Calculated properties

α-cristobalite SiO2(101) surface with 4.9 single silanol groups per nm², Cl atom (in Cl2H2MoNO; bonded to Mo; accepting an H bond from O; one of 2 alike) of the adsorbed product of the step O-MoOCl3* + NH3 → O-MoOCl2(NH2)* + HCl (earlier: MoOCl4 binds at O-H and loses Cl as HCl), coverage 0.61 per nm²; r²SCAN ΔSCF on r²SCAN+rVV10 geometries (remark: its lab check passed, but had no case like this; the product may have lower forms); Cl 2p3/2 core ionization energy (relative to the vacuum level of the surface with no adsorbate, calibrated using one experimental peak) 204.34 eV
orthorhombic Hf0.5Zr0.5O2 thin film between (111)-oriented TiN electrodes, with 5.6 additional oxygen atoms per square nanometer, Hf atom (bonded to 5 O at 2.05 to 2.15 Å and 1 F at 2.17 Å; bonded to the added F; 3.0 Å into the orthorhombic Hf0.5Zr0.5O2 from the electrode's outer plane that the polarization points towards) at F on O's site (2.0 Å into the orthorhombic Hf0.5Zr0.5O2 from the electrode's outer plane that the polarization points towards) in a stack; r²SCAN ΔSCF (remark: atoms' shifts narrowly missed their lab check; one small model of the interface; the oxide has a head-to-head domain wall; without the defect, a final state screened by an electron from the metal, up to 1 eV under the poorly screened one; a final state screened by an electron from the metal, up to 1 eV under the poorly screened one; the frozen core made Hf's shifts 21% too large in test molecules); defect-induced shift in the Hf 4f binding energy of the same atom -0.41 eV
WO2Cl2* + H* → WO2Cl* + HCl* on W(110); harmonic transition-state theory on rev-vdW-DF2 (remark: this method missed its lab check on barriers; a pose with a barely broken bond is lower; probably too high; no saddle, and the path may rise further); log10 of the forward rate constant in site⁻¹ s⁻¹ at 200 °C and unit coverages -7.3; log10 of the forward rate constant in site⁻¹ s⁻¹ at 300 °C and unit coverages -3.4; log10 of the forward rate constant in site⁻¹ s⁻¹ at 400 °C and unit coverages -0.6
clean AlN(11-20) surface, reaction H2O(g) → OH* + H* (dissociative adsorption; OH goes to the Al atom and H to the N atom) at two bonded surface atoms (bare Al and bare N), 1.07 nm² cell; rev-vdW-DF2//r²SCAN+rVV10 (remark: not checked against measurements); reactant adsorption energy (negative if bound) -1.82 eV; reaction energy at the most stable site found, from separated reactants to product -2.04 eV